LDA predicts that Ag$_3$BiSe$_4$ (I$\bar{4}$2m, tetragonal) has a DOS near E$_F$ (about ±0.2 eV) of 0.527 states/eV per atom.
r²SCAN gives CaLaRuCu (Amm2) (remark: without LO-TO splitting) a highest optical phonon frequency at Γ of 196 cm-1.